Calculated properties

a single N-for-O substitution in a low-density model of amorphous InGaZnO4 at 5.53 g/cm³ (at an O site originally bonded to In at 2.13 Å, In at 2.16 Å, In at 2.22 Å, In at 2.34 Å) was studied in DFT-HSE06 (remark: a learned potential made the glass; not checked against measurements, and a related check on crystals missed; one site in one model), where its energy change on filling the oxygen vacancy from ½N2 (charge 0 before and -1 after, Fermi level at the conduction band edge, negative if favourable) equals 0.39 eV and its energy change on filling the oxygen vacancy from ½N2 (charge +2 before and -1 after, Fermi level at the conduction band edge, negative if favourable) equals -0.85 eV.